At the r2SCAN level, a neutral In monovacancy (V(In)) (site 1 of 5) in As6GaIn5 [P3m1] (36-atom cell, from the pure elements) (remark: doubtful) shows an E_form of 3.73 eV.